Calculated properties

Calculations on the reaction Ge-S + H2S → Ge-SH + H-S of one molecule with one Ge-S bond in a-GeS2 (initial state with the molecule next to one 2.15 Å bond chosen for a low-lying TS, where the attacked Ge has 3 S neighbors and the leaving S has 2 Ge, at 105° to that bond) with r2SCAN+rVV10 (remark: a learned potential made the glass) yield a Bader atomic charge Q of the attacked germanium centre of 1.38 e, a Bader charge on the leaving S atom of -0.68 e, a Bader charge on the S atom of the molecule of 0.02 e and a transferred-H Bader charge of 0.06 e.